Calculated properties

compound, case, functional, remark, ligand uptake energy (negative = exothermic) [eV]
AgCl(100), "reaction Ag* + Cl* + H(Me2amd)(g) → Ag(Me2amd)* + HCl(g) (Me2amd = N,N'-dimethylacetamidinate) at a top Ag atom (originally bonded to 4 Cl), 1.81 nm² cell", RPBE//r2SCAN+rVV10, "not checked against measurements; the whole slab distorted, so it may not be the real surface", 1.06
β-ZrF4(100) slab with one ZrF4 unit added, "reaction Zr* + F* + H2O(g) → Zr(OH)* + HF(g) at the added Zr atom (originally bonded to 6 F), 1.54 nm² cell", RPBE//r2SCAN+rVV10, not checked against measurements, 0.89
HfF4 (100), "reaction Hf(NH2)2* + F* + NH3(g) → Hf(NH2)3* + HF(g) at a top Hf atom (originally bonded to 6 F), 1.52 nm² cell", RPBE//r2SCAN+rVV10, not checked against measurements, 1.07
SrF2 (111), "reaction Sr* + F* + SiI4(g) → SrI* + SiFI3(g) at a top Sr atom (originally bonded to 7 F), 1.29 nm² cell", rev-vdW-DF2//r2SCAN+rVV10, not checked against measurements, -0.61
"GaN(0001), with three F for every four top Ga atoms", "reaction Ga* + F* + Ga(NMe2)3(g) → Ga(NMe2)* + GaF(NMe2)2(g) at a top Ga atom (originally bonded to 3 N and 3 F), 1.40 nm² cell", ωB97M-V//r2SCAN+rVV10, not checked against measurements; the polar slab has an unscreened field, -0.78
YF3(010), "reaction YBr* + F* + SiBr4(g) → YBr2* + SiFBr3(g) at a top Y atom (originally bonded to 8 F), 1.66 nm² cell", r2SCAN+rVV10, not checked against measurements, -0.49
bare β-Ga2O3(010), "reaction Ga(dmae)2* + Hdmae(g) → Ga(dmae)3* + H* (on O) (dmae = 2-dimethylaminoethoxide) at a top Ga atom (originally bonded to 3 O), 1.37 nm² cell", HSE06-D3(BJ)//r2SCAN+rVV10, "not checked against measurements; a state may be metastable; crowded by its periodic images; the surface is metastable, as it has a lower form", -1.23
α-AlF3(01-12) at its sixfold site, "reaction Al(acac)2* + F* + Sn(acac)2(g) → Al(acac)3* + SnF(acac)(g) at a top Al atom (originally bonded to 6 F), 1.92 nm² cell", RPBE//r2SCAN+rVV10, not checked against measurements; a state may be metastable; crowded by its periodic images, 0.62